Compound & Method & Remark & Result \\
\hline
lone Al adatom on TiN(111) with a complete NH adlayer where the next N atoms would sit & r2SCAN+rVV10 & an idealized termination & adatom–N bond length (shortest) at the lowest-barrier diffusion transition state 2.00 Å; Δz from the clean surface's topmost atom, at the saddle point of the hop with the lowest activation energy 0.38 Å; Bader charge at the transition state of the lowest-barrier hop 1.11 e; magnitude of the adatom's Hirshfeld magnetic moment (spin only) at the easiest hop's transition state 0.00 μB \\
one adsorbed Au atom on the bare (10$\bar{1}$0) surface of GaN & r2SCAN+rVV10 & - & d$_{min}$(adatom–N) at the lowest-energy adsorption site 2.21 Å; vertical distance above the outermost atom of the clean surface, at the minimum-energy site 1.69 Å; net Bader charge at the lowest-energy adsorption site -0.12 e; unsigned Hirshfeld spin moment of the adatom in its ground-state adsorption site 0.55 μB \\